Simulation summary

crystal  space group  functional  result
C₇H₁₀N₂O₆  #15  r2SCAN+rVV10  electron DOS mass mde 9.7 m_0; 300 K effective density of conduction-band states NC 7.6e+20 per cm³; energy difference between the first and second conduction bands 0.00 eV; mh* 5.6 m_0; mdh* 5.1 m_0; Nv at 300 K 2.9e+20 per cm³
Al₂CaAs₂  #166  r2SCAN  electron DOS mass mde 1.4 m_0; 300 K effective density of conduction-band states NC 4.3e+19 per cm³; energy difference between the first and second conduction bands 0.25 eV; mh* 0.22 m_0; mdh* 0.29 m_0; Nv at 300 K 4e+18 per cm³
ScAg₅F₈  #5  r2SCAN  electron DOS mass mde 0.54 m_0; 300 K effective density of conduction-band states NC 9.9e+18 per cm³; energy difference between the first and second conduction bands 3.35 eV; mh* 20 m_0; mdh* 14 m_0; Nv at 300 K 1.3e+21 per cm³
Na3PmTb2Te6  C2/m  r2SCAN+rVV10  electron DOS mass mde 1.2 m_0; 300 K effective density of conduction-band states NC 3.3e+19 per cm³; energy difference between the first and second conduction bands 0.32 eV; mh* 0.53 m_0; mdh* 1.1 m_0; Nv at 300 K 2.7e+19 per cm³
TcCdO₄Br  #12  r2SCAN  electron DOS mass mde 5.7 m_0; 300 K effective density of conduction-band states NC 3.4e+20 per cm³; energy difference between the first and second conduction bands 0.06 eV; mh* 3.6 m_0; mdh* 5.5 m_0; Nv at 300 K 3.2e+20 per cm³
CoK₃Br₅  #140  r2SCAN+U+rVV10  electron DOS mass mde 18 m_0; 300 K effective density of conduction-band states NC 1.9e+21 per cm³; energy offset of the next same-spin conduction band 0.02 eV; mh* 4.2 m_0; mdh* 3.7 m_0; Nv at 300 K 1.8e+20 per cm³
HgMgSe₂  #115  r2SCAN+rVV10  electron DOS mass mde 0.12 m_0; 300 K effective density of conduction-band states NC 1e+18 per cm³; energy difference between the first and second conduction bands 2.62 eV; mh* 0.85 m_0; mdh* 1.6 m_0; Nv at 300 K 4.8e+19 per cm³
ZnCdO₂  #160  r2SCAN  electron DOS mass mde 0.10 m_0; 300 K effective density of conduction-band states NC 8.3e+17 per cm³; energy difference between the first and second conduction bands 4.90 eV; mh* 1.6 m_0; mdh* 3.3 m_0; Nv at 300 K 1.5e+20 per cm³
Rh₂CuO₆  #31  r2SCAN  electron DOS mass mde 6.7 m_0; 300 K effective density of conduction-band states NC 4.4e+20 per cm³; energy offset of the next same-spin conduction band 0.00 eV; mh* 4.5 m_0; mdh* 8.4 m_0; Nv at 300 K 6.1e+20 per cm³
In₂PoS₂  #109  r2SCAN+rVV10  electron DOS mass mde 0.20 m_0; 300 K effective density of conduction-band states NC 2.3e+18 per cm³; energy difference between the first and second conduction bands 0.67 eV; mh* 3.3 m_0; mdh* 7.6 m_0; Nv at 300 K 5.3e+20 per cm³
Rb₃I₂Br  #164  r2SCAN+rVV10  electron DOS mass mde 0.36 m_0; 300 K effective density of conduction-band states NC 5.4e+18 per cm³; energy difference between the first and second conduction bands 1.24 eV; mh* 3.3 m_0; mdh* 4.7 m_0; Nv at 300 K 2.6e+20 per cm³
LuNaP₂S₆  #2  r2SCAN  electron DOS mass mde 1.4 m_0; 300 K effective density of conduction-band states NC 4.1e+19 per cm³; energy difference between the first and second conduction bands 0.33 eV; mh* 2.1 m_0; mdh* 3.3 m_0; Nv at 300 K 1.5e+20 per cm³
NbTaMgBa₃O₉  #156  r2SCAN  electron DOS mass mde 1.0 m_0; 300 K effective density of conduction-band states NC 2.7e+19 per cm³; energy difference between the first and second conduction bands 0.09 eV; mh* 2.1 m_0; mdh* 7.0 m_0; Nv at 300 K 4.6e+20 per cm³
Cu₂GaAlO₁₀As₂  #4  r2SCAN  electron DOS mass mde 10 m_0; 300 K effective density of conduction-band states NC 8e+20 per cm³; energy offset of the next same-spin conduction band 0.02 eV; mh* 16 m_0; mdh* 13 m_0; Nv at 300 K 1.1e+21 per cm³
C₁₄H₁₆O₃S  #2  r2SCAN+rVV10  electron DOS mass mde 8.4 m_0; 300 K effective density of conduction-band states NC 6.1e+20 per cm³; energy difference between the first and second conduction bands 0.00 eV; mh* 7.2 m_0; mdh* 14 m_0; Nv at 300 K 1.3e+21 per cm³
PbRb₂GeCl₆  #1  r2SCAN+rVV10  electron DOS mass mde 0.59 m_0; 300 K effective density of conduction-band states NC 1.1e+19 per cm³; energy difference between the first and second conduction bands 0.20 eV; mh* 0.25 m_0; mdh* 0.24 m_0; Nv at 300 K 3e+18 per cm³
MgMnFeO4  P4122  r2SCAN+U  electron DOS mass mde 0.58 m_0; 300 K effective density of conduction-band states NC 1.1e+19 per cm³; energy offset of the next same-spin conduction band 0.12 eV; ΔE from CBM to opposite-spin CBM 2.25 eV; mh* 3.8 m_0; mdh* 3.1 m_0
C₃₀H₁₈N₆O₄S₁₂  #2  r2SCAN+rVV10  electron DOS mass mde 13 m_0; 300 K effective density of conduction-band states NC 1.1e+21 per cm³; energy difference between the first and second conduction bands 0.96 eV; mh* 6.8 m_0; mdh* 6.4 m_0; Nv at 300 K 4.1e+20 per cm³
PuAgYS₄  #74  r2SCAN+rVV10  electron DOS mass mde 11 m_0; 300 K effective density of conduction-band states NC 9.2e+20 per cm³; energy offset of the next same-spin conduction band 0.00 eV; mh* 1.8 m_0; mdh* 2.3 m_0; Nv at 300 K 8.8e+19 per cm³
ZrPdBi₂O₆  #5  r2SCAN  electron DOS mass mde 2.5 m_0; 300 K effective density of conduction-band states NC 1e+20 per cm³; energy difference between the first and second conduction bands 1.44 eV; mh* 1.6 m_0; mdh* 2.6 m_0; Nv at 300 K 1.1e+20 per cm³
Li4ErTm3Te8  R-3m  r2SCAN+rVV10  electron DOS mass mde 1.1 m_0; 300 K effective density of conduction-band states NC 2.7e+19 per cm³; energy difference between the first and second conduction bands 0.00 eV; mh* 0.56 m_0; mdh* 1.6 m_0; Nv at 300 K 5.2e+19 per cm³
OsRuP₄  #10  r2SCAN  electron DOS mass mde 1.5 m_0; 300 K effective density of conduction-band states NC 4.5e+19 per cm³; energy difference between the first and second conduction bands 0.35 eV; mh* 0.47 m_0; mdh* 0.73 m_0; Nv at 300 K 1.6e+19 per cm³
ScTm₂Tl₃Te₆  #12  r2SCAN+rVV10  electron DOS mass mde 3.7 m_0; 300 K effective density of conduction-band states NC 1.8e+20 per cm³; energy difference between the first and second conduction bands 0.11 eV; mh* 0.21 m_0; mdh* 0.22 m_0; Nv at 300 K 2.5e+18 per cm³
KNdSiSe4  P21  r2SCAN+rVV10  electron DOS mass mde 2.1 m_0; 300 K effective density of conduction-band states NC 7.9e+19 per cm³; energy difference between the first and second conduction bands 0.41 eV; mh* 0.84 m_0; mdh* 2.3 m_0; Nv at 300 K 8.5e+19 per cm³
C12H22O6Zn  P-1  r2SCAN+rVV10  electron DOS mass mde 4.3 m_0; 300 K effective density of conduction-band states NC 2.2e+20 per cm³; energy difference between the first and second conduction bands 0.03 eV; mh* 15 m_0; mdh* 13 m_0; Nv at 300 K 1.2e+21 per cm³
TlCrS₂O₈  #12  r2SCAN+U  electron DOS mass mde 9.6 m_0; 300 K effective density of conduction-band states NC 7.4e+20 per cm³; energy offset of the next same-spin conduction band 0.01 eV; mh* 6.4 m_0; mdh* 7.8 m_0; Nv at 300 K 5.4e+20 per cm³
Ba7Ti2Ta4O21  R-3m  r2SCAN  electron DOS mass mde 3.5 m_0; 300 K effective density of conduction-band states NC 1.6e+20 per cm³; energy difference between the first and second conduction bands 0.00 eV; mh* 2.7 m_0; mdh* 2.4 m_0; Nv at 300 K 9.3e+19 per cm³
PbMnCr2O8  C2/m  r2SCAN+U  electron DOS mass mde 1.9 m_0; 300 K effective density of conduction-band states NC 6.3e+19 per cm³; energy offset of the next same-spin conduction band 0.11 eV; mh* 14 m_0; mdh* 15 m_0; Nv at 300 K 1.4e+21 per cm³
Rb3UI2Cl6  C2/m  r2SCAN+U  electron DOS mass mde 11 m_0; 300 K effective density of conduction-band states NC 9.7e+20 per cm³; energy offset of the next same-spin conduction band 0.00 eV; ΔE from CBM to opposite-spin CBM 0.50 eV; mh* 5.3 m_0; mdh* 5.3 m_0
Ba2SiTe2S2  P21/m  r2SCAN+rVV10  electron DOS mass mde 0.77 m_0; 300 K effective density of conduction-band states NC 1.7e+19 per cm³; energy difference between the first and second conduction bands 0.33 eV; mh* 0.71 m_0; mdh* 0.87 m_0; Nv at 300 K 2e+19 per cm³
BiCrO₃ (bismuth chromite)  #161  r2SCAN+U  electron DOS mass mde 1.2 m_0; 300 K effective density of conduction-band states NC 3.2e+19 per cm³; energy offset of the next same-spin conduction band 0.17 eV; mh* 2.3 m_0; mdh* 7.6 m_0; Nv at 300 K 5.3e+20 per cm³
NpFr₄F₁₀  #87  r2SCAN  electron DOS mass mde 23 m_0; 300 K effective density of conduction-band states NC 2.8e+21 per cm³; energy offset of the next same-spin conduction band 0.00 eV; ΔE from CBM to opposite-spin CBM 0.79 eV; mdh* 46 m_0; Nv at 300 K 7.8e+21 per cm³